Simulation summary

Crystal	Space group	Method	Remark	Result	experiment
MgZnSi	F-43m	GAM	-	elastic constant C44 42.67 GPa; directionally averaged bare plasma frequency 4.031 eV; orientation-averaged ρλ product 24.20 10⁻¹⁶ Ω m²; Poisson's ratio from the Hill-averaged bulk and shear moduli 0.303; speed of sound (longitudinal, polycrystalline) 5.378 km s⁻¹; isotropic aggregate VS 2.859 km s⁻¹	-
ordered GaP0.6Sb0.4	R3m	DFT-PBEsol	-	elastic constant C44 34.76 GPa; Poisson's ratio from the Hill-averaged bulk and shear moduli 0.261; calculated Vickers hardness (empirical relation) 5.711 GPa; speed of sound (longitudinal, polycrystalline) 4.893 km s⁻¹; isotropic aggregate VS 2.785 km s⁻¹; Debye temperature from elastic constants 322.6 K	-
Mg3Zr2	R-3m	SevenNet-l3i5 (machine-learned potential)	-	elastic constant C44 16.59 GPa; Poisson's ratio from the Hill-averaged bulk and shear moduli 0.354; speed of sound (longitudinal, polycrystalline) 4.269 km s⁻¹; isotropic aggregate VS 2.031 km s⁻¹; Debye temperature from elastic constants 237.3 K	-
NbMoSi4C6	P3m1	MACE-MPA-0 (machine-learned potential)	doubtful: the cell is unstable against strain in DFT	elastic constant C44 84.57 GPa; Poisson's ratio from the Hill-averaged bulk and shear moduli 0.265; speed of sound (longitudinal, polycrystalline) 8.366 km s⁻¹; isotropic aggregate VS 4.734 km s⁻¹; Debye temperature from elastic constants 692.3 K	-
CaAs2O6	P-31m	PET-OMAD-S (machine-learned potential)	-	elastic constant C44 45.43 GPa; Poisson's ratio from the Hill-averaged bulk and shear moduli 0.280; speed of sound (longitudinal, polycrystalline) 6.726 km s⁻¹; isotropic aggregate VS 3.717 km s⁻¹; Debye temperature from elastic constants 542.4 K	-
Sc2TiAlN	P4/mmm	MACE-MPA-0 (machine-learned potential)	-	elastic constant C44 103.4 GPa; Poisson's ratio from the Hill-averaged bulk and shear moduli 0.201; speed of sound (longitudinal, polycrystalline) 7.924 km s⁻¹; isotropic aggregate VS 4.846 km s⁻¹; Debye temperature from elastic constants 629.7 K	-
ordered Ba0.25Sr0.75S	P4/mmm	PET-OMat-S (machine-learned potential)	-	elastic constant C44 23.37 GPa; Poisson's ratio from the Hill-averaged bulk and shear moduli 0.235; speed of sound (longitudinal, polycrystalline) 4.777 km s⁻¹; isotropic aggregate VS 2.811 km s⁻¹; Debye temperature from elastic constants 300.3 K	-
beta-cristobalite SiO2	I-42d	DFT-PBEsol	-	elastic constant C44 19.69 GPa; frequency of the highest optical mode at Γ in the computed cell 1109 cm-1; Poisson's ratio from the Hill-averaged bulk and shear moduli 0.043; speed of sound (longitudinal, polycrystalline) 5.227 km s⁻¹; isotropic aggregate VS 3.611 km s⁻¹; Debye temperature from elastic constants 470.9 K	SiO2 (amorphous): Poisson's ratio 0.17, longitudinal speed of sound 5950 m/s, or 5.95 km/s (approximate, in silica optical fiber), transverse speed of sound 3764 m/s (293 K, fused silica); SiO2 (phase not stated): Debye temperature 586 K (single crystal)
TaRhAu2	P4/mmm	PET-OMAD-S (machine-learned potential)	doubtful: it relaxed to a cell whose proportions differ from the given one's by over 8%	elastic constant C44 64.26 GPa; Poisson's ratio from the Hill-averaged bulk and shear moduli 0.432; speed of sound (longitudinal, polycrystalline) 3.847 km s⁻¹; isotropic aggregate VS 1.327 km s⁻¹; Debye temperature from elastic constants 178.3 K	-
Hf2Nb2CN3	P-3m1	SevenNet-0 (machine-learned potential)	-	elastic constant C44 106.4 GPa; Poisson's ratio from the Hill-averaged bulk and shear moduli 0.355; speed of sound (longitudinal, polycrystalline) 6.363 km s⁻¹; isotropic aggregate VS 3.020 km s⁻¹; Debye temperature from elastic constants 447.4 K	-
InAl3AsSb3	R3m	SevenNet-0 (machine-learned potential)	-	elastic constant C44 16.04 GPa; Poisson's ratio from the Hill-averaged bulk and shear moduli 0.340; calculated Vickers hardness (empirical relation) 2.614 GPa; speed of sound (longitudinal, polycrystalline) 4.037 km s⁻¹; isotropic aggregate VS 1.987 km s⁻¹; Debye temperature from elastic constants 213.5 K	-
TiRhCu2	I4/mmm	MACE-MPA-0 (machine-learned potential)	-	elastic constant C44 116.8 GPa; Poisson's ratio from the Hill-averaged bulk and shear moduli 0.335; speed of sound (longitudinal, polycrystalline) 5.729 km s⁻¹; isotropic aggregate VS 2.852 km s⁻¹; Debye temperature from elastic constants 401.1 K	-